According to r2SCAN meta-GGA, the silicon-silicon pair (Si$_{\mathrm{Ge}}$–Si$_{\mathrm{Ge}}$) in alpha-quartz GeO$_2$ (#152) (charge 0, C1 symmetry, local vibrational mode: the 11th highest of 16, in a phonon gap) (remark: its lab check passed, but had no case like this; may lie within the host's longitudinal optical band) has a harmonic frequency ω of 629 1/cm. At the r2SCAN meta-GGA level, Al substituting for Si at the Σ3 (111)[1-10] symmetric tilt grain boundary in fluorite NiSi2 (substituting on the most open Si site, one solute atom per 0.88 nm²) (remark: not checked against measurements) shows a ΔE$_{seg}$ from a substitutional site in bulk NiSi$_2$ (negative = attractive) of 1.01 eV. At the r2SCAN+rVV10 level, C$_2$H$_4$ on unpassivated Cu$_2$O(111) (not dissociated, surface concentration 0.81E14 cm-2) shows a deformation energy of the surface of 0.34 eV, a distortion energy of the adsorbate, E$_{dist}$,ads of 0.16 eV, an interaction energy between the distorted adsorbate and distorted surface of -1.95 eV, a nonlocal vdW term of the adsorption energy of -0.24 eV, a ΔE$_{ZPE}$ on adsorption of 0.06 eV and a maximum harmonic frequency of the adsorbate of 3203 1/cm. According to r2SCAN meta-GGA, Ca on Mo's site in MoSi2 (I4/mmm) (rich limits set by the pure elements or spontaneous vacancies, ignoring other compounds) (remark: not checked against measurements; may not be converged with the cell's size) has a solution energy of Ca under Mo-rich conditions, relative to bulk Ca of 4.85 eV and a solution energy of Ca under Si-rich conditions, relative to bulk Ca of 3.44 eV. At the RPBE//rev-vdW-DF2 level, the reaction CHCHCCO* → CHCHC* + CO* on Ir(100) shows an E$_a$ from the adsorbed reactant of 0.45 eV. According to rev-vdW-DF2//r2SCAN+rVV10, the reaction SiH3* → SiH2* + H* (further dissociation; following SiH3(NiPr2) → SiH3* + NiPr2*; the grafted Si is bonded to one O of the surface) on bare anatase TiO2(101) (1.16 nm² cell) (remark: not checked against measurements) has an E$_a$ of 0.94 eV and a reverse barrier height E$_b$,rev of 0.01 eV. At the harmonic transition-state theory on RPBE//rev-vdW-DF2 level, the reaction AlH(EtCp)* → Al(EtCp)* + H* on Al/Ir-terminated IrAl(110) (remark: an adsorbate's ring lies on the surface, and has nearly left its metal; DFT didn't follow the whole path) shows a log10(k$_f$/s⁻¹) at 200 °C of 5.6, a log10(k$_f$/s⁻¹) at 300 °C of 6.9 and a log10(k$_f$/s⁻¹) at 400 °C of 7.8. According to r2SCAN meta-GGA, arsenic substituting for selenium in ZnSe (charge -1, atom: Se with 4 Zn at 2.43 to 2.49 Å, 4.0 Å from the defect) has a net Bader charge on Se in the ground state of -0.80 e and a shift in the QTAIM atomic charge of Se from its value in the defect-free crystal of 0.00 e. According to LC-ωPBE-D3(BJ)/SMD//B3LYP-D4 with no outer waters and a literature proton hydration energy, the aqueous half-reaction [WF5(H2O)] + e⁻ ⇌ [WF5(H2O)]⁻ (remark: the same calculation in ωB97M-V/SMD missed its lab check; the method's mean absolute error on like measurements is 0.44 V) has a standard reduction potential vs. SHE of -0.07 V. According to harmonic transition-state theory on r2SCAN+rVV10//rev-vdW-DF2, the reaction SiH3CH3* → CH3* + SiH3* on Si-terminated Mo3Si(110) precovered with 7.4 CH3 per nm² (slab area 1.35 × 10⁻¹⁴ cm² per cell) (remark: the same calculation in rev-vdW-DF2 missed its lab check on clean surfaces' barriers; the layer rearranges into a lower form than its reference; the layer has a lower arrangement that the search missed; the layer rearranges into a higher form than its reference, and a lower one may exist) has a log10 of the reverse reaction rate per site in s⁻¹ at unit coverages and 300 °C of 10.4. According to LAK on r2SCAN+rVV10 geometries, 2H-MoS$_2$ (P63/mmc) with 6.25% of the S atoms replaced by O (2.3×10²¹ cm⁻³) (layered bulk, neutral dopants in a periodic supercell, undoped r2SCAN+rVV10 lattice parameters, without SOC) (remark: not checked against measurements) has a conduction band velocity normalized to the undoped band's at the level one electron per dopant would reach (corrected for the dopant array's band folding) of 0.78, a Bloch spectral weight of the unfolded CB where E$_F$ would lie if each dopant donated one electron of 93 %, a projection of the conduction band onto O atoms at the Fermi energy for one electron per dopant atom of 1.8 % and a projected weight of the undoped conduction band on the atom to be replaced, at the level one electron per dopant would reach of 1.8 %. At the HSE06 on r2SCAN geometries level, an O atom (bonded to 2 Ga and 1 Zn; 3.59 Å from the defect) at an O vacancy (charge 0; the missing O was bonded to 2 Ga and 2 Zn; nearest metals Ga at 1.6 Å, Ga at 1.8 Å, Zn at 2.5 Å, Zn at 2.6 Å and Zn at 2.8 Å) in a-GaZnO (Ga:Zn = 2:1) (remark: such values missed their lab check; a learned potential made the glass) shows a nuclear quadrupole coupling constant C_Q of ¹⁷O of 4.31 MHz.